With LAK, we obtain for ordered In0.8Ga0.2As0.4Sb0.6 (R3m, No. 160) a calculated band gap of 0.0 eV. With MACE-MPA-0+D3(BJ) (machine-learned potential), we obtain for Cd substituting for In (next to 2 As and 2 Sb) in In2Al2AsSb3 (Pmm2) (1 in 8) a substitution energy of 0.2 eV. Calculations on scheelite-type zirconium orthosilicate(001) surface (10.6 Å film) with RPBE yield a calculated smallest direct gap of 3.890 eV. With PBE+rVV10L, we obtain for the neutral Mo vacancy (VMo) in a sheet of Mo1 S6 W2 (36-atom cell) an ionization energy of 5.7 eV. With DFT (PBEsol), we obtain for O4 Si1 W1(110) surface (I4_1md, No. 109) (8.7 Å film) an ionization energy of 4.8 eV. With revPBE, we obtain for an As atom occupying a Te lattice site (AsTe) in ordered PbS0.5Te0.5 (R-3m, No. 166) (14.3% As) (remark: doubtful) a net spin moment of the cell of 0.000 μB and a largest spin moment on one atom of 0.000 μB. With r²SCAN+D3(BJ)-ATM, we obtain for the neutral Zr vacancy (VZr) in yttrium zirconate (Fd-3m, No. 227) (44-atom cell, from the pure elements) (remark: doubtful: it includes the strain energy of another functional's geometry) a defect formation energy of 16.9 eV. Calculations on O2 Se1 Te1 Zn4 (P-42m, No. 111) with DFT (PBE) yield a volume of 18 Å³/atom. With DFT (PBEsol), we obtain for Ag1 Al2 Ni1 Ru1 (I4mm, No. 107) a lattice constant a of 2.978 Å, a lattice constant c of 15.14 Å, a density of 7.956 g/cm³, a mean distance to the nearest neighbour of 2.535 Å and a shortest distance between two atoms of 2.475 Å. With PET-OMat-S (machine-learned potential), we obtain for the (010) surface of NiGe (Pmmn) (8.4 Å film) a surface energy of 1.1 J/m2. Calculations on ordered Ba1.5Sr0.5ZrSnO6 (I4mm, No. 107) with rigid-ion Morse (force field) yield a bulk modulus of 167 GPa. Calculations on Al4 Cu1 Ru1 (I422, No. 97) with PET-OMat-S (machine-learned potential) (remark: doubtful: the cell is unstable against strain in DFT) yield a shear modulus (Hill average) of 31.13 GPa, a Young's modulus (Hill average) of 82.16 GPa, an elastic constant C11 of 114.1 GPa, an elastic constant C12 of 105.4 GPa, an elastic constant C13 of 24.71 GPa and an elastic constant C33 of 149.8 GPa. Calculations on B2 N1 P1(11-20) surface (P3m1, No. 156) (4.3 Å film) with DFT (PBE) yield a calculated band gap of 0.2 eV. With DFT (PBE), we obtain for L10 FeNi a resistivity times mean free path, ρλ (mean over directions) of 7.212 10⁻¹⁶ Ω m², a resistivity times mean free path, ρλ (in the basal plane) of 6.857 10⁻¹⁶ Ω m² and a resistivity times mean free path, ρλ (along c) of 8.047 10⁻¹⁶ Ω m². With DFT-LDA, we obtain for a neutral native Se interstitial (Se_{i}) in Ge1 S1 Se5 Sn2 (P1, No. 1) (36-atom cell, from the pure elements) a defect formation energy of 0.7 eV. With DFT (PBEsol), we obtain for the (100) surface of Al3PAs2 (I-4m2) (5.9 Å film) an electron affinity of 5.2 eV. Calculations on a neutral native N interstitial (N_{i}) in ordered Sc0.5Al0.5N (P3m1, No. 156) (36-atom cell) with B3LYP (remark: doubtful) yield a calculated widest gap near the Fermi level of 2.137 eV. Calculations on the (010) surface of Fe5Ni (Cmmm) (7.8 Å film) with DFT (PBEsol) yield a density of states within about 0.2 eV of the Fermi level of 1.090 states/eV per atom, a spin polarisation near the Fermi level of -7.40 % and a largest spin moment on one atom of 2.714 μB. Calculations on o-zirconium ruthenium phosphide with DFT (PBE) yield a density of states within about 0.4 eV of the Fermi level of 0.551 states/eV per atom. Calculations on an Al atom occupying a Si lattice site (AlSi) (site 1 of 4) in ordered Zr0.25Ti0.75Si (Pm, No. 6) (6.25% Al) with DFT (PBEsol) yield a density of states within about 0.4 eV of the Fermi level of 0.405 states/eV per atom. Calculations on the (100) surface of GaPSe4 (I-4) (12.0 Å film) with HSE06@PBE yield a calculated smallest direct gap of 2.262 eV. Calculations on a neutral Ga antisite on the Sb site (GaSb) (site 2 of 2) in ordered GaP0.4As0.2Sb0.4 (Cm, No. 8) (30-atom cell, from the pure elements) with DFT (PBEsol) yield a defect formation energy of 1.1 eV. Calculations on Nb1 Se2 Te2 W1 (P3m1, No. 156) with optB88-vdW yield a density of states within about 0.4 eV of the Fermi level of 0.458 states/eV per atom. With revPBE+D3(BJ), we obtain for a slab model of the (010) surface of digallium triselenide (about 12 Å thick) an ionization energy of 5.3 eV. Calculations on ordered Mg0.8Zn0.2O(001) surface (Immm, No. 71) (22.4 Å film) with rigid-ion Morse (force field) yield a surface energy of 2.0 J/m2. Calculations on orthorhombic magnesium silicon nitride(100) surface (Pna2_1, No. 33) (10.6 Å film) with CHGNet 0.3.0+D3(BJ) (machine-learned potential) yield a surface energy of 2.0 J/m2. Calculations on anti-Ruddlesden-Popper Ca4P2O(100) surface (9.0 Å film) with PBEsol0 yield a calculated band gap of 2.0 eV. With DFT (PBEsol), we obtain for neutral H in an interstitial position (H_{i}) in ordered Ge0.5Si2.5N4 (R-3m, No. 166) (28-atom cell, from the pure elements) a defect formation energy of 2.9 eV. Calculations on the (100) surface of PtNiAl2 (I4/mmm) (8.3 Å film) with DFT (PBEsol) yield a density of states within about 0.2 eV of the Fermi level of 0.367 states/eV per atom. Calculations on an atomically thin sheet of ordered InTe0.25Se0.25S0.5 (Cm, No. 8) (3 layers) with DFT-LDA (remark: doubtful) yield an ionization energy of 5.3 eV. With PET-MAD-S 1.6 (machine-learned potential), we obtain for Ge1 N8 Pb1 Si4 (Pm, No. 6) a bulk modulus of 182 GPa. Calculations on ordered Hg0.5Mg0.5Se0.5Te0.5(11-20) surface (R3m, No. 160) (6.7 Å film) with DFT (PBE) yield a mean distance to the nearest neighbour of 2.654 Å, a distance between the film's outermost nuclei of 5.174 Å and a shortest distance between two atoms of 2.548 Å.